Calculated properties

hexagonal Au2 In1 La3 Mg3 (P-62m) was studied in DFT (PBEsol), where its elastic constant C33 equals 91.18 GPa, its elastic constant C44 equals 35.11 GPa, its Poisson's ratio (Hill average) equals 0.327, its longitudinal speed of sound in a polycrystal equals 3.472 km/s, its transverse speed of sound in a polycrystal equals 1.759 km/s and its elastic Debye temperature equals 200.3 K.
rhombohedral Li1 O3 Ru1 (R3c) was studied in DFT (PBEsol), where its elastic constant C33 equals 260.4 GPa, its elastic constant C44 equals 105.1 GPa, its Poisson's ratio (Hill average) equals 0.269, its longitudinal speed of sound in a polycrystal equals 7.197 km/s, its transverse speed of sound in a polycrystal equals 4.045 km/s and its elastic Debye temperature equals 633.9 K.
Within DFT (PBEsol), hexagonal Bi2 Sr6 Zn1 (P-62m) is found to have an elastic constant C33 of 37.39 GPa, an elastic constant C44 of 19.91 GPa, a Poisson's ratio (Hill average) of 0.247, a longitudinal speed of sound in a polycrystal of 3.036 km/s, a transverse speed of sound in a polycrystal of 1.758 km/s and an elastic Debye temperature of 174.0 K.
tetragonal As1 Ca1 Li1 (P4/nmm) was studied in DFT (PBEsol), where its elastic constant C33 equals 63.30 GPa, its elastic constant C44 equals 40.57 GPa, its Poisson's ratio (Hill average) equals 0.192, its longitudinal speed of sound in a polycrystal equals 5.344 km/s, its transverse speed of sound in a polycrystal equals 3.299 km/s and its elastic Debye temperature equals 397.7 K.
Within DFT (PBEsol), rhombohedral La2 Pt1 Se1 (R-3m) is found to have an elastic constant C33 of 121.7 GPa, an elastic constant C44 of 24.72 GPa, a Poisson's ratio (Hill average) of 0.332, a longitudinal speed of sound in a polycrystal of 3.583 km/s, a transverse speed of sound in a polycrystal of 1.796 km/s and an elastic Debye temperature of 199.0 K.
Within DFT (PBEsol), tetragonal Bi3 La4 Te1 (I4/mmm) is found to have an elastic constant C33 of 141.4 GPa, an elastic constant C44 of 16.17 GPa and a Poisson's ratio (Hill average) of 0.275.
Within DFT (PBEsol), Sr6RhGa2 (P-62m) is found to have an elastic constant C33 of 43.09 GPa, an elastic constant C44 of 18.81 GPa, a Poisson's ratio (Hill average) of 0.300, a longitudinal speed of sound in a polycrystal of 3.184 km/s, a transverse speed of sound in a polycrystal of 1.701 km/s and an elastic Debye temperature of 176.8 K.
rhombohedral Ir4 Ni1 (R-3m) was studied in DFT (PBEsol), where its elastic constant C33 equals 646.6 GPa, its elastic constant C44 equals 177.5 GPa, its Poisson's ratio (Hill average) equals 0.259, its longitudinal speed of sound in a polycrystal equals 5.516 km/s, its transverse speed of sound in a polycrystal equals 3.144 km/s and its elastic Debye temperature equals 437.6 K.
tetragonal Ga2 Hf1 Ti2 (P4/mbm) was studied in HSE06 hybrid DFT, where its elastic constant C33 equals 192.6 GPa, its elastic constant C44 equals 112.6 GPa and its Poisson's ratio (Hill average) equals 0.216.
Within DFT (PBEsol), CdSn4Se5 (I4/mmm) is found to have an elastic constant C33 of 136.7 GPa, an elastic constant C44 of 14.13 GPa, a Poisson's ratio (Hill average) of 0.288, a longitudinal speed of sound in a polycrystal of 3.783 km/s, a transverse speed of sound in a polycrystal of 2.064 km/s and an elastic Debye temperature of 232.6 K.
trigonal chromium selenide bromide (P3m1) was studied in DFT-LDA, where its elastic constant C33 equals 31.15 GPa, its elastic constant C44 equals 9.08 GPa, its largest spin moment on one atom equals 2.851 μB, its magnetocrystalline anisotropy (positive for an easy axis) equals 0.000 meV/atom, its magnetocrystalline anisotropy per volume (positive for an easy axis) equals 0.003 MJ/m³ and its orbital moment of the most magnetic element equals 0.010 μB.
RuPtNi3Al5 (P4mm) was studied in DFT (PBEsol), where its elastic constant C33 equals 263.0 GPa, its elastic constant C44 equals 114.3 GPa, its Poisson's ratio (Hill average) equals 0.315, its longitudinal speed of sound in a polycrystal equals 6.033 km/s, its transverse speed of sound in a polycrystal equals 3.138 km/s and its elastic Debye temperature equals 449.9 K.
Within HSE06 hybrid DFT, hexagonal Ca1 Ga6 Pd4 (P-6m2) is found to have an elastic constant C33 of 134.0 GPa, an elastic constant C44 of 37.21 GPa and a Poisson's ratio (Hill average) of 0.390.
rhombohedral Hf1 Nb2 Ta2 (R-3m) was studied in DFT (PBEsol), where its elastic constant C33 equals 260.5 GPa, its elastic constant C44 equals 49.08 GPa, its Poisson's ratio (Hill average) equals 0.360, its longitudinal speed of sound in a polycrystal equals 4.284 km/s, its transverse speed of sound in a polycrystal equals 2.003 km/s and its elastic Debye temperature equals 255.2 K.
Within GAM, tetragonal Cl5 Cs2 Nb1 Se1 (I4mm) is found to have an elastic constant C33 of 14.73 GPa, an elastic constant C44 of 4.82 GPa, a Poisson's ratio (Hill average) of 0.340, a longitudinal speed of sound in a polycrystal of 2.257 km/s, a transverse speed of sound in a polycrystal of 1.111 km/s and an elastic Debye temperature of 115.1 K.
LaScGa2 (P4/mmm) was studied in HSE06 hybrid DFT, where its elastic constant C33 equals 118.7 GPa, its elastic constant C44 equals 57.15 GPa and its Poisson's ratio (Hill average) equals 0.264.
LaNiRuGe2 (F222) was studied in HSE06 hybrid DFT, where its elastic constant C33 equals 161.6 GPa, its elastic constant C44 equals 91.58 GPa, its Poisson's ratio (Hill average) equals 0.238, its longitudinal speed of sound in a polycrystal equals 5.269 km/s, its transverse speed of sound in a polycrystal equals 3.090 km/s and its elastic Debye temperature equals 390.0 K.
Within DFT (PBEsol), tetragonal Rh1 Sr1 Zn1 (P4/nmm) is found to have an elastic constant C33 of 39.30 GPa, an elastic constant C44 of 14.18 GPa, a Poisson's ratio (Hill average) of 0.258, a longitudinal speed of sound in a polycrystal of 3.306 km/s, a transverse speed of sound in a polycrystal of 1.889 km/s and an elastic Debye temperature of 220.2 K.
Within DFT (PBEsol), tetragonal La1 P2 Pd1 Rh1 (P4/nmm) is found to have an elastic constant C33 of 254.7 GPa, an elastic constant C44 of 83.43 GPa, a Poisson's ratio (Hill average) of 0.303, a longitudinal speed of sound in a polycrystal of 5.601 km/s, a transverse speed of sound in a polycrystal of 2.980 km/s and an elastic Debye temperature of 386.0 K.
tetragonal Ir5 Ta1 W4 (P4/mmm) was studied in DFT (PBEsol), where its elastic constant C33 equals 604.0 GPa, its elastic constant C44 equals 229.8 GPa, its Poisson's ratio (Hill average) equals 0.265, its longitudinal speed of sound in a polycrystal equals 5.396 km/s, its transverse speed of sound in a polycrystal equals 3.053 km/s and its elastic Debye temperature equals 410.9 K.
Within DFT (PBEsol), trigonal Bi1 Cl6 Cs1 Pb1 (P312) is found to have an elastic constant C33 of 9.76 GPa, an elastic constant C44 of 5.02 GPa, a Poisson's ratio (Hill average) of 0.363, a longitudinal speed of sound in a polycrystal of 2.062 km/s, a transverse speed of sound in a polycrystal of 0.955 km/s and an elastic Debye temperature of 95.08 K.
Within DFT (PBEsol), Mg2Zr2Zn (I4/mmm) is found to have an elastic constant C33 of 86.85 GPa, an elastic constant C44 of 60.17 GPa, a Poisson's ratio (Hill average) of 0.288, a longitudinal speed of sound in a polycrystal of 4.889 km/s, a transverse speed of sound in a polycrystal of 2.666 km/s and an elastic Debye temperature of 325.8 K.
tetragonal Al5 Rh1 Y1 (P4/mmm) was studied in DFT (PBEsol), where its elastic constant C33 equals 203.6 GPa, its elastic constant C44 equals 70.29 GPa and its Poisson's ratio (Hill average) equals 0.228.
tetragonal Co3 Mo1 Ti4 (P4/mmm) was studied in DFT (PBEsol), where its elastic constant C33 equals 324.3 GPa, its elastic constant C44 equals 49.10 GPa, its Poisson's ratio (Hill average) equals 0.372, its longitudinal speed of sound in a polycrystal equals 6.005 km/s, its transverse speed of sound in a polycrystal equals 2.708 km/s and its elastic Debye temperature equals 383.6 K.
Zr2TiSe6 (P-31m) was studied in rVV10, where its elastic constant C33 equals 43.96 GPa, its elastic constant C44 equals 11.53 GPa and its Poisson's ratio (Hill average) equals 0.245.
Within HSE06 hybrid DFT, trigonal C2 Ga2 Ta1 V3 (P3m1) is found to have an elastic constant C33 of 322.9 GPa, an elastic constant C44 of 155.7 GPa and a Poisson's ratio (Hill average) of 0.228.
rhombohedral ordered Rb0.5Na0.5HgBr3 (R-3) was studied in DFT (PBEsol), where its elastic constant C33 equals 16.55 GPa, its elastic constant C44 equals 3.54 GPa, its Poisson's ratio (Hill average) equals 0.319, its longitudinal speed of sound in a polycrystal equals 1.966 km/s, its transverse speed of sound in a polycrystal equals 1.014 km/s and its elastic Debye temperature equals 102.1 K.
rhombohedral calcium ruthenium trioxide (R-3c) was studied in DFT (PBEsol), where its elastic constant C33 equals 195.4 GPa, its elastic constant C44 equals 38.97 GPa, its Poisson's ratio (Hill average) equals 0.373, its longitudinal speed of sound in a polycrystal equals 6.358 km/s, its transverse speed of sound in a polycrystal equals 2.861 km/s and its elastic Debye temperature equals 430.1 K. As measured, CaRuO3 (Pnma) has a Debye temperature of 370 K (calorimetric, from low-temperature T^3 term, 3 to 10 K).
Within r2SCAN meta-GGA, tetragonal Ag1 As1 Li2 Se4 (I-42m) is found to have an elastic constant C33 of 36.53 GPa, an elastic constant C44 of 13.95 GPa, a highest zone-centre vibration of the computed cell of 369.1 cm⁻¹, a Poisson's ratio (Hill average) of 0.352, a longitudinal speed of sound in a polycrystal of 3.343 km/s and a transverse speed of sound in a polycrystal of 1.599 km/s.
Within DFT (PBEsol), tetragonal C1 N2 Nb1 Ti2 (I4/mmm) is found to have an elastic constant C33 of 685.8 GPa, an elastic constant C44 of 167.5 GPa, a Poisson's ratio (Hill average) of 0.224, a longitudinal speed of sound in a polycrystal of 9.523 km/s, a transverse speed of sound in a polycrystal of 5.679 km/s and an elastic Debye temperature of 870.6 K.
tetragonal Co2 Nb2 Rh1 (P4/mbm) was studied in DFT (PBEsol), where its elastic constant C33 equals 338.1 GPa, its elastic constant C44 equals 109.3 GPa, its Poisson's ratio (Hill average) equals 0.323, its longitudinal speed of sound in a polycrystal equals 6.161 km/s, its transverse speed of sound in a polycrystal equals 3.151 km/s and its elastic Debye temperature equals 439.8 K.
tetragonal Cu2 Pd5 Ti1 (I4/mmm) was studied in DFT (PBEsol), where its elastic constant C33 equals 233.0 GPa, its elastic constant C44 equals 116.4 GPa, its Poisson's ratio (Hill average) equals 0.327, its longitudinal speed of sound in a polycrystal equals 5.278 km/s, its transverse speed of sound in a polycrystal equals 2.675 km/s and its elastic Debye temperature equals 372.6 K.